DFT results

crystal; space group; system; method; remark; result
rubidium lanthanum bismuth selenide Rb2LaBiSe4; P2/m, No. 10; -; WC; -; E_form -1.40 eV/atom
molybdenum tungsten oxide Mo3WO12; Cm, No. 8; at 2 GPa; DFT (PBEsol); without LO-TO splitting; highest phonon wavenumber at q = 0 (without LO–TO splitting) 1021 cm^-1
magnesium cadmium zinc telluride Mg2CdZnTe4; Pmm2, No. 25; -; WC; -; V/N 32.1 Å³/atom
AuAgCu intermetallic; Imm2, No. 44; -; SOGGA; -; V/N 14.9 Å³/atom
MgRh5 intermetallic; R32, No. 155; under biaxial strain of +2.4% in the (0001) plane; r2SCAN+SOC; -; "DOS within ~0.2 eV of EF 1.411 states/eV per atom; energy difference ΔE with respect to the unstrained lattice 18.13 meV per atom; avg. in-plane stress (+ = tension) 8.087 GPa"
titanium rhodium platinum silicide Ti2RhPtSi2; P-6m2, No. 187; -; DFT (PBEsol); -; bulk modulus 202 GPa
CuAg4In3 intermetallic; P-6m2, No. 187; -; PET-OMat-S (machine-learned potential); -; "Hill-averaged shear modulus GH 10.80 GPa; VRH Young's modulus 30.56 GPa; elastic constant C11 83.08 GPa; elastic constant C12 58.06 GPa; elastic constant C13 39.82 GPa; elastic constant C33 94.37 GPa"
titanium tantalum aluminum carbide Ti3Ta3Al2C4; P3m1, No. 156; -; DFT (PBEsol); -; "elastic constant C33 347.9 GPa; elastic constant C44 160.4 GPa; VRH Poisson's ratio 0.210; polycrystalline longitudinal sound velocity 6.763 km/s; polycrystalline shear wave velocity 4.098 km/s; Debye temperature ΘD from the average sound velocity 578.8 K"
WRuCo2 intermetallic; I-4m2, No. 119; -; r2SCAN meta-GGA; -; "density 13.20 g/cm^3; mean NN distance 2.609 Å; unit-cell parameter a 3.690 Å; unit cell dimension c 7.440 Å; average Co-site bond length (12 nearest neighbors) 2.616 Å"
barium gallium oxide Ba3Ga2O6; I4/mmm, No. 139; -; DFT-LDA; -; hole effective mass mh* harmonically averaged over directions 1.151 m0
MgZnS2; P3m1; +3% uniaxial strain along [1-100]; r2SCAN meta-GGA; -; "unit-cell parameter a 3.988 Å; unit cell dimension c 6.336 Å; density 2.989 g/cm^3; mean NN distance 2.369 Å; shortest S nearest-neighbour distance 2.339 Å; longest S bond length in the first coordination shell 2.463 Å"
Ba2Ca2Au4As3P; Cm; at 2 GPa; DFT (PBEsol); -; lowest zone-center optical phonon frequency (negative if imaginary) 45.56 cm^-1
MgScIrCu intermetallic; F-43m, No. 216; -; MACE-MPA-0 (machine-learned potential); -; V/N 16.1 Å³/atom
CdNa2SSe3Sn; P1, No. 1; -; DFT-LDA; -; me* 0.21 m0
Pb2SeTe; Pmm2, No. 25; ε_[010] = +2.4%, uniaxial; DFT (PBEsol); -; "energy difference ΔE with respect to the unstrained lattice 6.234 meV per atom; uniaxial stress (+ tensile, − compressive) 2.547 GPa"
barium strontium telluride Ba4SrTe5; I4/mmm, No. 139; -; PET-OMat-S (machine-learned potential); -; "Hill-averaged shear modulus GH 16.64 GPa; VRH Young's modulus 41.77 GPa; elastic constant C11 49.42 GPa; elastic constant C12 26.61 GPa; elastic constant C13 9.29 GPa; elastic constant C33 66.56 GPa"
MoPt intermetallic; P4/mmm, No. 123; -; vdW-DF2; without LO-TO splitting; highest phonon wavenumber at q = 0 (without LO–TO splitting) 161 cm^-1
Mg6GaAl intermetallic; P4/mmm, No. 123; -; r2SCAN meta-GGA; doubtful: the k-mesh, or the interpolation on it, may be too coarse; DOS within ~0.2 eV of EF 0.371 states/eV per atom
strontium yttrium oxide Sr2Y2O5; C2/m, No. 12; lattice fixed to that of Sr2Sc2O5; HSE06 hybrid DFT; -; "mean NN distance 2.167 Å; average Y-site bond length (5 nearest neighbors) 2.151 Å"
Mg4Se3Te; P-43m, No. 215; -; DFT (PBEsol); -; "hole effective mass mh* harmonically averaged over directions 0.461 m0; Hill-averaged shear modulus GH 14.18 GPa; VRH Young's modulus 38.46 GPa; highest zone-center phonon frequency of the computed cell 312.3 cm^-1; E_mix (ref. MgTe and MgSe, both F-43m) 14.92 meV per atom; VRH Poisson's ratio 0.356"
MgN4SiY2; I-42m, No. 121; -; HSE06 hybrid DFT; -; computed band-gap energy 2.36 eV
potassium sodium cadmium oxide KNaCdO2; C2/m, No. 12; -; DFT (PBEsol); without LO-TO splitting; highest phonon wavenumber at q = 0 (without LO–TO splitting) 457 cm^-1
hafnium nickel phosphide HfNiP; P-6m2, No. 187; -; MS-B86bl; -; E_form -1.08 eV/atom
α-magnesium dihydride; -; -; DFT-LDA; -; computed minimum vertical band gap 4.383 eV